{"compound": "CaAgInSe3", "space_group": "Cm", "method": "HSE06", "mean Ca-site bond distance (CN = 4) [angstrom]": 2.841}
{"compound": "Au2CaSiSe2Te2", "space_group": "C2", "method": "PBEsol", "mean Ca-site bond distance (CN = 4) [angstrom]": 3.048}
{"compound": "monoclinic CaCu₂SSe₃Sn", "space_group": "Cm, no. 8", "method": "r2SCAN", "mean Ca-site bond distance (CN = 4) [angstrom]": 2.811}